Simulation summary

CsCo2P2 [I4/mmm] was studied in MACE-MPA-0 (machine-learned potential), where its C44 equals 33.02 GPa, its ν_VRH equals 0.266, its polycrystalline longitudinal sound velocity equals 4.409 km s⁻¹, its transverse sound velocity vt of the polycrystalline aggregate equals 2.488 km s⁻¹ and its Debye temperature ΘD from the average sound velocity equals 303.2 K.